First-principles data

| Formula | Symmetry | Case | Theory | Remark | Result |
|---|---|---|---|---|---|
| Fe2 Na3 Ni1 O6 | C2/m | - | PBE+U | - | formation energy -1.66 eV atom⁻¹ |
| I1 In2 P1 | P3m1 | external pressure of 4.5 GPa | r²SCAN+D3(BJ) | - | DOS near EF (about ±0.4 eV) 0.203 states/eV per atom |
| Ge1 O2 Ta2 | - | 2D sheet | PBEsol | - | work function Φ 5.17 eV |
| La1 Pt2 Si1 | R-3m | under uniaxial strain of +2% in the [11-20] direction | PET-MAD-S 1.6 (machine-learned potential) | - | strain energy per atom 3.914 meV per atom; uniaxial tensile stress (negative in compression) 3.075 GPa |
| O6 Sn2 Ti1 Zr1 | Pmm2 | - | PBE | - | formation energy -2.36 eV atom⁻¹ |
| Al1 As2 Tl1 Zr1 | P-4m2 | - | PBEsol | - | DOS near EF (about ±0.2 eV) 0.743 states/eV per atom |
| defect chalcopyrite cadmium indium telluride | - | same cell size and shape as CdGa2Te4 | PBE | doubtful | mean electronic dielectric constant ε∞ 10.84; polarization-averaged long-wavelength refractive index 3.292 |
| B5 N1 P4 | Cm | - | PBEsol | - | electron band mass 0.37 m_0 |
| Lu1 O3 Y1 | P3m1 | (0001) plane strained biaxially by +2.4% | PBE | - | cell volume per atom 13.5 Å3/atom |
| Al1 B5 N4 P2 | P3m1 | - | r²SCAN | - | computed Eg (direct) 1.183 eV |
| Al2 Ga2 N1 P3 | Cm | - | PET-MAD-S 1.6 (machine-learned potential) | - | polycrystalline longitudinal sound velocity 7.149 km/s; vt (polycrystal) 4.174 km/s; Debye temperature (elastic) 530.7 K |
| Fe5 Pt3 | P4mm | external pressure of 12 GPa | r²SCAN | - | magnetic moment per atom 1.89 μB per atom |
| Sr2FeNbO6 | P4/mmm | +4.5% biaxial strain in the (110) plane | PBEsol | - | magnetic moment per atom 0.41 μB per atom |
| As2 O8 Si1 Te1 | Pm | - | RPBE | - | computed Eg (direct) 2.026 eV |
| Mg4 S3 Te1 | P3m1 | - | MACE-MPA-0 (machine-learned potential) | without LO-TO splitting | highest-frequency Γ mode without LO–TO splitting 363 1/cm |
| Al1 Ga1 Ni2 | P4/mmm | +2% biaxial (110) strain at constant perpendicular cell length | PBE | - | ⟨dNN⟩ 2.550 Å; minimum distance from Ga to its nearest neighbors 2.550 Å; longest Ga bond length in the first coordination shell 2.550 Å |